First-principles data

We ran r²SCAN on BaSrAuGe<sub>2</sub>Si [Fmmm] and found that its NN Au–Si separation is 2.40 Å, its NN Ge–Si separation is 2.43 Å, its NN Sr–Au separation is 3.43 Å and its NN Ba–Si separation is 3.45 Å. When TiRhCuZn [F-43m] is calculated with r²SCAN, the real part of the dielectric constant at a wavelength of 633 nm is 5.5 and the imaginary part of the dielectric function at 633 nm is 23.